According to r2SCAN, Ca₈N₄Pt [F-43m] has an elastic tensor component C11 of 61.6 GPa, an elastic tensor component C12 of 49.0 GPa and an elastic tensor component C44 of 17.4 GPa.
At the r2SCAN level, Ca₄Hf₄O₁₁ [Pm] shows an elastic tensor component C11 of 264 GPa, an elastic tensor component C12 of 76.9 GPa, an elastic tensor component C13 of 114 GPa, an elastic tensor component C22 of 232 GPa, an elastic tensor component C23 of 80.0 GPa and an elastic tensor component C33 of 314 GPa.
At the r2SCAN+rVV10 and r2SCAN level, HfP₂Se₆ [R3] shows an elastic tensor component C11 of 58.3 GPa, an elastic tensor component C12 of 17.9 GPa, an elastic tensor component C13 of 2.0 GPa, an elastic tensor component C33 of 26.4 GPa, an elastic tensor component C44 of 7.8 GPa and an elastic tensor component C14 of -0.4 GPa.
At the r2SCAN level, tellurium(IV) oxide [Fdd2] shows an elastic tensor component C11 of 48.7 GPa, an elastic tensor component C12 of 37.2 GPa, an elastic tensor component C13 of 23.7 GPa, an elastic tensor component C22 of 145 GPa, an elastic tensor component C23 of 16.1 GPa and an elastic tensor component C33 of 41.3 GPa.
At the r2SCAN level, Ag₃P₆Si₃Sn₂ [I-43m] shows an elastic tensor component C11 of 110 GPa, an elastic tensor component C12 of 59.6 GPa and an elastic tensor component C44 of 52.2 GPa.
According to r2SCAN+U and HSE06, Bi2CuFeO6 [R3] has an elastic tensor component C11 of 233 GPa, an elastic tensor component C12 of 121 GPa, an elastic tensor component C13 of 63.0 GPa, an elastic tensor component C33 of 166 GPa, an elastic tensor component C44 of 56.1 GPa and an elastic tensor component C14 of 13.5 GPa.
According to r2SCAN, GeMg₂N₄Sn [Pmn2₁] has an elastic tensor component C11 of 292 GPa, an elastic tensor component C12 of 94.3 GPa, an elastic tensor component C13 of 77.6 GPa, an elastic tensor component C22 of 260 GPa, an elastic tensor component C23 of 90.2 GPa and an elastic tensor component C33 of 260 GPa.
According to r2SCAN, AlBaGaO₄ [C2] has an elastic tensor component C44 of 50.5 GPa, an elastic tensor component C55 of 47.9 GPa, an elastic tensor component C66 of 31.6 GPa, an elastic tensor component C15 of 15.5 GPa, an elastic tensor component C25 of -2.8 GPa and an elastic tensor component C35 of 6.3 GPa.
According to r2SCAN, Cd5(BO3)3F [Cm] has an elastic tensor component C46 of 4.5 GPa.
At the r2SCAN+rVV10 and r2SCAN level, WMo3Te2Se6 [P3m1] shows an elastic tensor component C11 of 176 GPa, an elastic tensor component C12 of 41.0 GPa, an elastic tensor component C13 of 11.4 GPa, an elastic tensor component C33 of 47.0 GPa, an elastic tensor component C44 of 16.1 GPa and an elastic tensor component C14 of 0.0 GPa.
At the r2SCAN level, Cu₂HgS₃SeSi [Cm] shows an elastic tensor component C46 of -0.5 GPa.
According to r2SCAN+U and HSE06, Co₃FeSe₄ [Cm] has an elastic tensor component C44 of 21.0 GPa, an elastic tensor component C55 of 20.6 GPa and an elastic tensor component C66 of 18.3 GPa.